cubic Ge [Ia-3], (110) face, 9.8 Å thick hydrogen-passivated film | DFT-PBE (remark: doubtful: it includes the strain energy of another functional's geometry) | surface energy referenced to the bulk and molecular H2 0.440 J/m2